First-principles data

interstitial H near the Al2O3/InAs(001) interface, the InAs being In-terminated, 0.9 Å into the amorphous Al2O3 from interface 2, the lower cation-terminated (001) face of InAs against Al2O3, bonded to 1 O at charge +1, bonded to 1 Al at charge -1 / HSE (remark: one site in one model; one charge is only metastable; includes a wider rearrangement of the stack; not converged with the cell's size; its depth differs with its charge; this method missed its lab check) / thermodynamic charge-state transition energy (+1/-1) from the valence band top of InAs 1.61 eV / E_c − E(+1/-1), InAs -1.37 eV / E(+1/-1) − E_V, with E_V of amorphous Al2O3 3.48 eV / thermodynamic transition level (+1/-1), energy below the conduction band minimum of amorphous Al2O3 1.96 eV